DFT results

Q: What does PBEsol give for Al8AsP3Sb4 [C2]?
A: The hole mass (harmonic mean over directions) is 0.273 m_e.

Task: estimate the HSE06 result for monoclinic YScN2 [C2/m] (-1.5% [010] uniaxial strain).
Answer: calculated band gap 0.97 eV

Q: What does HSE06 give for monoclinic V10Ru [C2/m] ((001) biaxial strain, ε = -1%)?
A: The calculated band gap is 0.00 eV.

Task: estimate the LC-ωPBE result for monoclinic SnF4 [C2/c].
Answer: calculated smallest direct gap 10.54 eV

Task: estimate the PBEsol result for orthorhombic AgAlSe2 [Amm2] (remark: doubtful: it relaxed to a cell whose proportions differ from the given one's by over 8%).
Answer: density of states within about 0.4 eV of the Fermi level 0.180 states/eV per atom and energy relative to the I-42d order 131.5 meV/atom

Q: What does HSE06 give for orthorhombic ZrNbCN [Pmma] ((001) biaxial strain, ε = +0.5%)?
A: The calculated band gap is 0.00 eV.

Task: estimate the PET-OMAD-S (machine-learned potential) result for rhombohedral Au2Zn3Ga3 [R32].
Answer: bulk modulus 98 GPa

Q: What does HSE06 give for MnFe8Ni3 [Pmmm] (at 5 GPa)?
A: The magnetic moment is 2.52 μB/atom.

Q: What does HSE06+BSE give for trigonal TlCaSbCl6 [P312] (lattice fixed to that of CsCaSbCl6)?
A: The binding energy of the lowest direct exciton is 0.970 eV, the energy of the lowest bright exciton is 3.186 eV and the refractive index at 589 nm with excitons is 2.141.

Q: What does HSE03 give for tetragonal FeIr3 [I4/mmm]?
A: The density of states within about 0.2 eV of the Fermi level is 0.489 states/eV per atom, the spin polarisation near the Fermi level is -1.65 % and the largest spin moment on one atom is 3.564 μB.

Task: estimate the HSE06 result for tetragonal CuPS3 [P4_2/mnm].
Answer: electron effective mass 1.26 m_e

Q: What does PBEsol give for tetragonal CrFe2Pt [I-4m2] (remark: doubtful)?
A: The volume is 12.2 Å³/atom.